Computed values

| formula | space group | theory | result |
|---|---|---|---|
| K3EuSi2O7 | No. 194 | DFT (r2SCAN) | Si 3p orbital occupancy per atom 0.9; centroid of the occupied Si 3p PDOS (E_VBM = 0) -3.93 eV; O 2p orbital occupancy per atom 5.1; centroid of the occupied O 2p PDOS (E_VBM = 0) -2.37 eV |
| K3Bi2PuTe6 | No. 12 | hybrid DFT (HSE06) | calculated band gap 2.3 eV |
| C16H16NO2Ru | No. 2 | r²SCAN+rVV10 | average QTAIM charge of N -1.30 e; average QTAIM charge of H 0.05 e; average QTAIM charge of Ru 0.79 e; average QTAIM charge of C 0.13 e; average QTAIM charge of O -1.22 e |
| Zn2PuBr8 | C2/m | r²SCAN+rVV10 shifted to the HSE06 gap | refractive index n_b at 589 nm 1.79; refractive index at 589 nm at 29° to the c axis 1.79; n (λ = 589 nm, E at 32° to a) 2.18 |